## a-InGaZnO4 model prepared by cooling at 270 K/ps, O atom (bonded to 2 In, 1 Ga and 1 Zn at 1.87 to 2.30 Å), melt-quench model no. 4, without defects
r²SCAN results
remark: such values missed their lab check; a learned potential made the glass; the sign means little, as η is near 1
oxygen-17 quadrupolar coupling C_Q: -1.07 MHz
ηQ: 0.97